Calculated properties

polar orthorhombic (Pca21) ZrO2 with Ce on 6.25% of the cation sites, (111) film under -1% biaxial strain, one quasirandom Zr30Ce2O64 supercell, lowest of the unconstrained polarization-reversal paths found, 32 f.u. reversed
functional: LDA
remark: not checked against measurements
polarization switching barrier: 20.5 meV per formula unit

In-substituted wurtzite AlN (33.3% cation-site substitution), film orientation (0001), biaxial strain 0%, one Al32In16N48 SQS, switching path: uniform, via layered hexagonal
functional: GGA-PBEsol
remark: not checked against measurements
polarization switching barrier: 494.1 meV per formula unit
energy of the switched state relative to the initial state, with the dopant sites unchanged: -0.2 meV per formula unit
½ΔP on switching, c-axis component: 125.5 μC cm⁻²

In-substituted wurtzite Ga0.75Sc0.25N (8.33% cation-site substitution), 0 GPa, one Ga32Sc12In4N48 quasirandom supercell, lowest of the unconstrained ferroelectric switching paths found, 48 formula units
functional: r²SCAN+rVV10
remark: not checked against measurements
polarization switching barrier: 90.3 meV per formula unit

Ca-doped polar orthorhombic Hf0.5Zr0.5O2 (Pca2₁) with Ca on 3.12% of cation sites and charge-compensating vacancies on 1.56% of O sites, (111) film, -3% biaxial strain, Zr16Hf15CaO63 SQS cell, homogeneous polarization switching via Pbcm with O crossing the cation planes
functional: r²SCAN+rVV10
remark: not checked against measurements
polarization switching barrier: 123.5 meV per formula unit
energy of the switched state relative to the initial state, with the dopant sites unchanged: 2.1 meV per formula unit
½ΔP on switching, c-axis component: 64.1 μC cm⁻²
out-of-plane spontaneous polarization: 38.7 μC cm⁻²

polar orthorhombic (Pca21) Hf0.5Zr0.5O2 with Ce on 6.25% of the cation sites, σ = 0, Hf15Zr15Ce2O64 SQS (one configuration), homogeneous P reversal through Pbcm, O anions traversing the metal planes
functional: GGA-PBEsol
remark: not checked against measurements
polarization switching barrier: 149.3 meV per formula unit
energy of the switched state relative to the initial state, with the dopant sites unchanged: 0.1 meV per formula unit
½ΔP on switching, c-axis component: 68.6 μC cm⁻²

polar orthorhombic (Pca21) Hf0.5Zr0.5O2 with S on 3.12% of the anion sites, stress-free, one quasi-random Hf16Zr16O62S2 cell, uniform polarization reversal with the polar and spacer layers swapping roles
functional: HSE06 on r²SCAN+rVV10 geometries
remark: not checked against measurements
polarization switching barrier: 63.3 meV per formula unit

Sc-substituted wurtzite GaN (25% cation-site substitution), film orientation (0001), biaxial strain -3%, one Ga36Sc12N48 SQS, switching path: uniform, via layered hexagonal
functional: LDA
remark: not checked against measurements
polarization switching barrier: 560.3 meV per formula unit
energy of the switched state relative to the initial state, with the dopant sites unchanged: 1.1 meV per formula unit

Pca2₁ HfO2 with Lu on 3.12% and Nb on 3.12% of the cation sites, 0 GPa, one Hf30LuNbO64 quasirandom supercell, spatially uniform +P to −P switching, tetragonal pathway
functional: GGA-PBEsol
remark: not checked against measurements
polarization switching barrier: 72.8 meV per formula unit
energy of the switched state relative to the initial state, with the dopant sites unchanged: -1.0 meV per formula unit
½ΔP on switching, c-axis component: 54.4 μC cm⁻²

noncentrosymmetric orthorhombic Pca2₁ polymorph of HfO2, (011) film, biaxial strain ε = +2%, uniform switching, spacer layer becoming polar and polar layer becoming spacer
functional: r²SCAN+rVV10
remark: not checked against measurements
polarization switching barrier: 85.1 meV per formula unit
½ΔP on switching, c-axis component: 48.2 μC cm⁻²
out-of-plane spontaneous polarization: 33.4 μC cm⁻²

Ga-doped polar orthorhombic Hf0.5Zr0.5O2 (Pca2₁) with Ga on 6.25% of cation sites and charge-compensating vacancies on 1.56% of O sites, ε = 0% (biaxial), (001) film, Hf15Zr15Ga2O63 SQS supercell, uniform P reversal, spacer and polar layers trading places
functional: r²SCAN+rVV10
remark: not checked against measurements
polarization switching barrier: 41.8 meV per formula unit
energy of the switched state relative to the initial state, with the dopant sites unchanged: 21.4 meV per formula unit
½ΔP on switching, c-axis component: 45.3 μC cm⁻²

Pca2₁ ZrO2 with Lu on 6.25% and Ta on 6.25% of the cation sites, σ = 0, Zr28Lu2Ta2O64 SQS (one configuration), homogeneous P reversal through Pbcm, O anions traversing the metal planes
functional: HSE06 on r²SCAN+rVV10 geometries
remark: not checked against measurements
polarization switching barrier: 161.6 meV per formula unit

polar orthorhombic (Pca21) ZrO2 with C on 3.12% of the cation sites, σ = 0, Zr31CO64 SQS (one configuration), homogeneous P reversal through Pbcm, O anions traversing the metal planes
functional: GGA-PBEsol
remark: not checked against measurements
polarization switching barrier: 195.3 meV per formula unit
energy of the switched state relative to the initial state, with the dopant sites unchanged: 0.0 meV per formula unit
½ΔP on switching, c-axis component: 68.8 μC cm⁻²